We ran RPBE//rev-vdW-DF2 on the reaction Al(CH3CH(CH2)CH3)(EtCp)* → Al(EtCp)* + CH3CH(CH2)CH3* on Al-terminated NiAl(100) (remark: an adsorbate's ring lies on the surface, and has nearly left its metal) and found that its activation barrier from the adsorbed reactant is 0.88 eV.